Simulation summary

Within DFT (LDA), MnK2Cl4Br2 in I4/mmm is found to have a magnetic moment of 0.33 μB per atom. Sn3Pb3Cd2S8 in Pmm2 was studied in DFT-r2SCAN, where its heat of formation equals -0.55 eV atom⁻¹. Within DFT-r2SCAN, In2AgAuAs4 in P-1 is found to have a D(E) averaged from about 0.4 eV below to about 0.4 eV above EF of 0.255 states/eV per atom. Cu2RhSc(1 0 0) in I4/mmm (thickness t = 3.7 Å) was studied in DFT-PBEsol, where its D(E) averaged from about 0.2 eV below to about 0.2 eV above EF equals 0.429 states/eV per atom. Within DFT-r2SCAN, the point defect Fe_V in L12 Ir3V (sublattice concentration 1/8) is found to have a substitution energy of 1.51 eV. Hf4GePN2(11-20) in P-6m2 (thickness t = 8.2 Å) was studied in v2-sregTM, where its work function Φ equals 3.64 eV. The (10-10) surface of CaMgAl in P-62m (20.3 Å film) was studied in DFT-HSE06, where its work function Φ equals 3.07 eV. The point defect Zr_Hf (3-fold site) in Co2Hf5Sb in Fmmm (sublattice concentration 1/20) was studied in DFT-HSE06, where its D(E) averaged from about 0.4 eV below to about 0.4 eV above EF equals 0.675 states/eV per atom. Within HISS, ZnNi2Mn in Fm-3m is found to have a calculated energy band gap of 0.00 eV. Within r²SCAN+D3(BJ), a sheet of In4Se3S in Pm (1 layer) is found to have a heat of formation of -0.63 eV atom⁻¹. BiInCsH(11-20) in P3m1 (thickness t = 9.5 Å) was studied in MVS, where its VBM depth below vacuum equals 3.94 eV. TiNa2O3(0 0 1) in C2/c (thickness t = 7.5 Å) was studied in HSE12s, where its EA equals 1.22 eV. Within DFT-r2SCAN, In2Hf4BN(10-10) in P-3m1 (thickness t = 11.5 Å) is found to have a work function Φ of 3.77 eV. Within r²SCAN+rVV10, the (11-20) surface of Hf2PtNiSi2 in R3m (4.2 Å film) is found to have a VBM depth below vacuum of 4.01 eV. Within r²SCAN+D4, the neutral point defect P_Ga in AlGaPSb in P-4m2 (32 atoms per supercell, pure elements as reference) is found to have an E_form of 2.33 eV. Within HSEsol, the (010) surface of VHf2NbC4 in C2/m (4.7 Å film) (remark: doubtful: it includes the strain energy of another functional's geometry) is found to have a surface energy γ of 3.79 J/m^2. MgScRhPd in F-43m was studied in DFT-HSE06, where its D(E) averaged from about 0.2 eV below to about 0.2 eV above EF equals 0.421 states/eV per atom and its average band velocity magnitude at EF equals 4.732 10⁵ m/s. Within r²SCAN+rVV10, the point defect Mo_Ti (site 2 of 2) in GaZnCo2Ir2Ti2 in P-4m2 (sublattice concentration 1/8) is found to have a D(E) averaged from about 0.4 eV below to about 0.4 eV above EF of 0.361 states/eV per atom, a spin polarisation near the Fermi level of 61.70 %, a net μ_spin per cell of 6.397 μ_B and a maximum local spin moment of 1.286 μ_B. Within HSEsol, U2RbKO6 in Fm-3m is found to have a calculated ε(lowest unoccupied) − ε(highest occupied) of 3.283 eV and a maximum local spin moment of 0.871 μ_B. Within TASK, ScRbS2(11-20) in R-3m (thickness t = 9.5 Å) is found to have an EA of 1.63 eV. SiGe in P3m1 was studied in DFT-r2SCAN, where its a-axis length equals 3.906 Å and its lattice parameter c equals 6.452 Å. The neutral point defect In_Ti (next to 4 In and 4 Ti) in InTi3 in Fm-3m (32 atoms per supercell) was studied in DFT-HSE06, where its D(E) averaged from about 0.4 eV below to about 0.4 eV above EF equals 0.465 states/eV per atom, its spin polarisation near the Fermi level equals -7.45 % and its maximum local spin moment equals 1.729 μ_B. VHf2C3(0 0 1) in I4/mmm (thickness t = 13.3 Å) was studied in DFT-HSE06 (remark: doubtful: it includes the strain energy of another functional's geometry), where its surface energy γ equals 1.58 J/m^2. TiLiSi2O6 clinopyroxene(0 0 1) in C2/c (thickness t = 5.0 Å) was studied in DFT-HSE06, where its EA equals 4.17 eV.